DFT results

AlRh in Pm-3m
functional: PBEsol + non-self-consistent spin-orbit coupling on rescaled r²SCAN geometries
remark: not checked against measurements
bulk ballistic G/A along [1-21] (T = 300 K): 0.436 ×10¹⁵ S/m²

AlMo3 in Pm-3n
functional: PBEsol on rescaled r²SCAN geometries
remark: not checked against measurements
bulk ballistic G/A along [10-1] (T = 300 K): 0.485 ×10¹⁵ S/m²

Pt in Fm-3m
functional: DFT (PBEsol)
remark: not checked against measurements
bulk ballistic G/A along [110] (T = 300 K): 2.14 ×10¹⁵ S/m²

Si2V in P6222
functional: r2SCAN meta-GGA
remark: not checked against measurements
bulk ballistic G/A along [10-10] (T = 300 K): 0.402 ×10¹⁵ S/m²

AlIr in Pm-3m
functional: RPBE on rescaled r²SCAN geometries
remark: not checked against measurements
bulk ballistic G/A along [010] (T = 300 K): 0.345 ×10¹⁵ S/m²

CoSi2 in Fm-3m
functional: RPBE on rescaled r²SCAN geometries
remark: not checked against measurements
bulk ballistic G/A along [1-21] (T = 300 K): 0.798 ×10¹⁵ S/m²

MoP in P-6m2
functional: r2SCAN meta-GGA
remark: not checked against measurements
bulk ballistic G/A along [0001] (T = 300 K): 0.734 ×10¹⁵ S/m²

AsNb in I41md
functional: PBEsol on rescaled r²SCAN geometries
remark: not checked against measurements
bulk ballistic G/A along [110] (T = 300 K): 0.0615 ×10¹⁵ S/m²

AlNi in Pm-3m
functional: PBEsol on rescaled r²SCAN geometries
remark: not checked against measurements
bulk ballistic G/A along [001] (T = 300 K): 0.995 ×10¹⁵ S/m²

NZr in Fm-3m
functional: PBEsol on rescaled r²SCAN geometries
remark: not checked against measurements
bulk ballistic G/A along [1-10] (T = 300 K): 1.14 ×10¹⁵ S/m²

IrSi in Pnma
functional: PBEsol + non-self-consistent spin-orbit coupling on rescaled r²SCAN geometries
remark: not checked against measurements
bulk ballistic G/A along [10-1] (T = 300 K): 0.262 ×10¹⁵ S/m²

MoSi2 in I4/mmm
functional: PBEsol + non-self-consistent spin-orbit coupling on rescaled r²SCAN geometries
remark: not checked against measurements
bulk ballistic G/A along [1-1-1] (T = 300 K): 0.155 ×10¹⁵ S/m²

W in Im-3m
functional: r2SCAN meta-GGA
remark: not checked against measurements
bulk ballistic G/A along [110] (T = 300 K): 0.791 ×10¹⁵ S/m²

NbSi2 in P6222
functional: PBEsol on rescaled r²SCAN geometries
remark: not checked against measurements
bulk ballistic G/A along [1-210] (T = 300 K): 0.360 ×10¹⁵ S/m²

PtAl in P213
functional: PBEsol on rescaled r²SCAN geometries
remark: not checked against measurements
bulk ballistic G/A along [1-21] (T = 300 K): 0.207 ×10¹⁵ S/m²

Rh in Fm-3m
functional: PBEsol + non-self-consistent spin-orbit coupling on rescaled r²SCAN geometries
remark: not checked against measurements
bulk ballistic G/A along [011] (T = 300 K): 2.28 ×10¹⁵ S/m²